TaSi2C3 in P3m1, #156 | PBEsol | cell volume per atom 11.6 Å^3/atom
HfPdIn2 in P4/mmm, #123 | PET-MAD-S 1.6 (machine-learned potential) | G_H 39.10 GPa | Hill-averaged Young's modulus 103.7 GPa | elastic stiffness coefficient c11 140.2 GPa | elastic stiffness coefficient c12 66.52 GPa | elastic stiffness coefficient c13 89.65 GPa | elastic stiffness coefficient c33 122.0 GPa
Ba4YLu3O10 in C2 | MACE-MPA-0 (machine-learned potential) | bulk modulus B_0 91 GPa
Cd3Hg3S2Se4 in P-3m1, #164, with the lattice vectors of Cd3Sn3S2Se4 | r²SCAN | electronic density of states near the Fermi level (within about 0.4 eV) 0.356 states/eV per atom
GeS2 in P4_12_12, #92 | PBEsol | static relative permittivity 10.6
Cd5S2Se2Te in R3m, #160 | r²SCAN | harmonic mean of the directional hole effective masses 0.289 mₑ
Al5PAs3Sb in Imm2, #44 | LAK (remark: doubtful) | electron effective mass 0.38 mₑ
GaAlSb2 in R3m, +2.4% biaxial strain in the (0001) plane | MS0 | strain energy 12.46 meV atom⁻¹ | direction-averaged in-plane stress σ_ip (positive for tension) 2.596 GPa
CdHgZn3Se5 in Imm2, #44 | vdW-DF3-opt1 | calculated E_gap 0.37 eV
In3AlAs3P in Pmm2, #25 | HSE06 | cell volume per atom 26.2 Å^3/atom
CuIn2SnBi in P3m1 | r²SCAN | softest optical mode frequency at q = 0 (negative if unstable) 45.19 cm⁻¹
Co2WSi6 in C222, #21 | TPSS | electronic density of states near the Fermi level (within about 0.2 eV) 0.736 states/eV per atom